First-principles data

[r2SCAN] monoclinic ordered Al0.5In1.5SiS [C2, No. 5]: hole mass (harmonic mean over directions) = 0.321 m_e, highest zone-centre vibration of the computed cell = 437.9 cm⁻¹, energy of mixing from Al2SiS and In2SiS in the I-42d structure = -8.715 meV/atom